DFT results

r2SCAN meta-GGA run on BaIrZn3 (I4mm) finished: volumetric mass density = 8.014 g cm⁻³, average nearest-neighbor distance ⟨dNN⟩ = 2.653 Å, lattice parameter along the a axis = 4.704 Å, unit-cell parameter c = 9.845 Å, Ir-site bond length averaged over the 5 nearest neighbours = 2.497 Å
r2SCAN meta-GGA run on LaAgZnSb2 (P3m1) finished: volumetric mass density = 6.795 g cm⁻³, average nearest-neighbor distance ⟨dNN⟩ = 2.849 Å, lattice parameter along the a axis = 4.604 Å, unit-cell parameter c = 7.396 Å, Sb-site bond length averaged over the 4 nearest neighbours = 2.784 Å
r2SCAN meta-GGA run on Ta3In3Al2 (P-62m) finished: volumetric mass density = 10.47 g cm⁻³, average nearest-neighbor distance ⟨dNN⟩ = 2.821 Å, lattice parameter along the a axis = 7.543 Å, unit-cell parameter c = 3.029 Å, Ta-site bond length averaged over the 12 nearest neighbours = 2.951 Å
HSE06+D3 run on ScClBr2 (C2/m) finished: volumetric mass density = 3.243 g cm⁻³, average nearest-neighbor distance ⟨dNN⟩ = 2.571 Å, lattice parameter along the a axis = 6.712 Å, b-axis length = 11.31 Å, unit-cell parameter c = 6.826 Å, β (conventional cell) = 108.3 °
r2SCAN meta-GGA run on ZnInGaGeN4 (Pm) finished: volumetric mass density = 6.330 g cm⁻³, average nearest-neighbor distance ⟨dNN⟩ = 1.909 Å, lattice parameter along the a axis = 4.611 Å, b-axis length = 3.249 Å, unit-cell parameter c = 6.629 Å, β (conventional cell) = 90.19 °
r2SCAN meta-GGA run on WFe2Ni (I4/mmm) finished: volumetric mass density = 12.13 g cm⁻³, average nearest-neighbor distance ⟨dNN⟩ = 2.554 Å, lattice parameter along the a axis = 3.612 Å, unit-cell parameter c = 7.434 Å, Fe-site bond length averaged over the 12 nearest neighbours = 2.579 Å
r2SCAN meta-GGA run on Hg5S4Se (Imm2) finished: volumetric mass density = 7.526 g cm⁻³, average nearest-neighbor distance ⟨dNN⟩ = 2.571 Å, lattice parameter along the a axis = 4.226 Å, b-axis length = 21.14 Å, unit-cell parameter c = 5.977 Å, Hg-site bond length averaged over the 4 nearest neighbours = 2.590 Å
r2SCAN meta-GGA run on Au3NbTe4 (P-43m), -1% biaxial strain in the (110) plane finished: volumetric mass density = 8.114 g cm⁻³, average nearest-neighbor distance ⟨dNN⟩ = 2.712 Å, d_min(Nb–first shell) = 2.722 Å, d_max from Nb to its first coordination shell = 2.723 Å, out-of-plane strain ε⊥ for the (110) orientation = 0.740 %
rVV10 run on ZrWSe2Te2 (P-6m2) (remark: doubtful) finished: volumetric mass density = 7.527 g cm⁻³, lattice parameter along the a axis = 3.500 Å, unit-cell parameter c = 14.32 Å, Zr-site bond length averaged over the 6 nearest neighbours = 2.946 Å
r2SCAN meta-GGA run on CaAu2GaGe (I4mm) finished: volumetric mass density = 9.397 g cm⁻³, average nearest-neighbor distance ⟨dNN⟩ = 2.696 Å, lattice parameter along the a axis = 4.470 Å, unit-cell parameter c = 10.20 Å, Au-site bond length averaged over the 4 nearest neighbours = 2.595 Å
r2SCAN+rVV10 run on HfPt2SSe5 (P3m1) finished: volumetric mass density = 8.262 g cm⁻³, average nearest-neighbor distance ⟨dNN⟩ = 2.540 Å, lattice parameter along the a axis = 3.696 Å, unit-cell parameter c = 16.91 Å, Hf-site bond length averaged over the 6 nearest neighbours = 2.657 Å
r2SCAN meta-GGA run on Cd4Pt2InAl (P-6m2) finished: volumetric mass density = 10.49 g cm⁻³, average nearest-neighbor distance ⟨dNN⟩ = 2.734 Å, lattice parameter along the a axis = 4.521 Å, unit-cell parameter c = 8.780 Å, Cd-site bond length averaged over the 11 nearest neighbours = 2.988 Å
HSE06 hybrid DFT run on cubic BaSi2, +1.5% uniaxial strain along [001] finished: volumetric mass density = 4.215 g cm⁻³, average nearest-neighbor distance ⟨dNN⟩ = 2.753 Å, d_min(Ba–first shell) = 3.369 Å, d_max from Ba to its first coordination shell = 3.419 Å, mean ε_trans = -0.424 %; vs lab value: unstrained BaSi2 (orthorhombic BaSi2 type, Pnma): density 3.54 g/cm³
r2SCAN meta-GGA run on AgHI2 (I4/mcm) finished: volumetric mass density = 5.728 g cm⁻³, average nearest-neighbor distance ⟨dNN⟩ = 2.259 Å, lattice parameter along the a axis = 7.560 Å, unit-cell parameter c = 7.359 Å, Ag-site bond length averaged over the 8 nearest neighbours = 3.335 Å
r2SCAN meta-GGA run on SbAl2B2As5 (R3m) finished: volumetric mass density = 4.610 g cm⁻³, average nearest-neighbor distance ⟨dNN⟩ = 2.273 Å, lattice parameter along the a axis = 3.722 Å, unit-cell parameter c = 51.53 Å, Sb-site bond length averaged over the 4 nearest neighbours = 2.812 Å
DFT (PBEsol) run on ZrSe (P4/nmm) finished: volumetric mass density = 7.184 g cm⁻³, average nearest-neighbor distance ⟨dNN⟩ = 2.718 Å, lattice parameter along the a axis = 3.621 Å, unit-cell parameter c = 6.000 Å, Se-site bond length averaged over the 6 nearest neighbours = 2.812 Å
r2SCAN meta-GGA run on C3Si7 (Imm2) finished: volumetric mass density = 2.699 g cm⁻³, average nearest-neighbor distance ⟨dNN⟩ = 2.063 Å, lattice parameter along the a axis = 3.305 Å, b-axis length = 3.516 Å, unit-cell parameter c = 24.64 Å, C-site bond length averaged over the 4 nearest neighbours = 1.958 Å
r2SCAN meta-GGA run on HgCdSe2 (Cm) finished: volumetric mass density = 6.697 g cm⁻³, average nearest-neighbor distance ⟨dNN⟩ = 2.660 Å, lattice parameter along the a axis = 14.45 Å, b-axis length = 4.360 Å, unit-cell parameter c = 7.531 Å, β (conventional cell) = 100.1 °
r2SCAN meta-GGA run on In5Ga2P3As4 (R3m) finished: volumetric mass density = 5.104 g cm⁻³, average nearest-neighbor distance ⟨dNN⟩ = 2.528 Å, lattice parameter along the a axis = 4.166 Å, unit-cell parameter c = 71.83 Å, As-site bond length averaged over the 4 nearest neighbours = 2.580 Å
DFT (PBEsol) run on Ba2GdTaO6 (Fm-3m) finished: volumetric mass density = 7.736 g cm⁻³, average nearest-neighbor distance ⟨dNN⟩ = 2.218 Å, lattice parameter along the a axis = 8.475 Å, Gd-site bond length averaged over the 6 nearest neighbours = 2.247 Å
r2SCAN meta-GGA run on Sr2CuIn3 (Cm) finished: volumetric mass density = 5.879 g cm⁻³, average nearest-neighbor distance ⟨dNN⟩ = 2.975 Å, lattice parameter along the a axis = 11.56 Å, b-axis length = 4.870 Å, unit-cell parameter c = 7.964 Å, β (conventional cell) = 132.7 °
HSE06 hybrid DFT run on Sr2PBr (I41/amd) finished: volumetric mass density = 3.751 g cm⁻³, average nearest-neighbor distance ⟨dNN⟩ = 3.003 Å, lattice parameter along the a axis = 6.210 Å, unit-cell parameter c = 13.14 Å, avg. distance from P to its 6 NNs = 3.069 Å
r2SCAN meta-GGA run on In5P4As (I-4m2) finished: volumetric mass density = 4.886 g cm⁻³, average nearest-neighbor distance ⟨dNN⟩ = 2.569 Å, lattice parameter along the a axis = 4.206 Å, unit-cell parameter c = 29.70 Å, In-site bond length averaged over the 4 nearest neighbours = 2.575 Å
r2SCAN meta-GGA run on Li4CdN2 (R-3m) finished: volumetric mass density = 3.642 g cm⁻³, average nearest-neighbor distance ⟨dNN⟩ = 2.044 Å, lattice parameter along the a axis = 3.595 Å, unit-cell parameter c = 20.55 Å, Cd-site bond length averaged over the 2 nearest neighbours = 2.082 Å